Simulation summary

DFT (PBEsol) run on La2Al3Pb [Pmm2] finished: calculated band gap = 0.00 eV
MACE-MPA-0 (machine-learned potential) run on W3NbS7Se [P3m1] (remark: doubtful: it includes the strain energy of another functional's geometry) finished: energy of formation = -0.81 eV/atom
PBE+D3(BJ) run on SnCuO2 [P4mm] finished: calculated band gap = 0.00 eV
DFT (PBEsol) run on ordered In0.75Ga0.25P0.25As0.75 [R3m], uniaxially strained by +1.5% along [11-20] finished: volume = 26.3 Å³/atom
HSEsol run on GeSe, sheet, +1.2% uniaxial strain along a shortest lattice vector finished: calculated band gap = 1.22 eV
DFT (PBEsol) run on Fe4PtNi5 [P2/m], under biaxial strain of -1.5% in the (100) plane finished: longest distance from Ni to its first shell of neighbours = 2.574 Å, strain normal to the (100) plane = 1.004 %
DFT-LDA run on Pb7S4Se3 [R-3m], R-3m ordering, 14% unlike pairs finished: calculated smallest direct gap = 0.209 eV
DFT-LDA run on β-InSe [P63/mmc] finished: volume = 27.9 Å³/atom
DFT (PBEsol) run on RhCo7 [Fmmm] finished: lattice constant a = 4.998 Å, lattice constant b = 7.054 Å, lattice constant c = 9.994 Å, density = 9.717 g/cm³, mean distance to the nearest neighbour = 2.441 Å
DFT (PBE) run on LiNiO6Cl [P312] finished: mean electron mass = 2.70 m_e
PET-OMat-S+D3(BJ) (machine-learned potential) run on Cs3HI2 [P4/mmm] finished: lowest optical phonon at the zone centre (negative if imaginary) = -51.87 cm⁻¹
PBE0 run on ordered AlAs0.5Sb0.5 [R3m], uniaxially strained by -2% along [11-20] finished: calculated smallest direct gap = 1.664 eV
HSE06@PBE run on wurtzite Si0.5Ge0.5, at a pressure of 4 GPa finished: calculated band gap = 0.85 eV; vs expt.: Si0.5Ge0.5 (alloy, amorphous): optical gap 1.45 eV (film, hydrogenated a-Si,Ge:H, about 50 at.% Ge, glow discharge, Tauc plot)
DFT (PBE) run on B2 TiCu finished: net moment = 0.37 μB/atom
PBE+D3(BJ) run on wurtzite GaN [P63mc], -0.75% biaxial strain in the (0001) plane finished: calculated band gap = 1.75 eV; vs expt.: unstrained GaN (hexagonal, P63mc): band gap 3.44 eV (298 K)
PBE+U run on Na2HgFeF7 [Ima2] finished: net moment = 0.00 μB/atom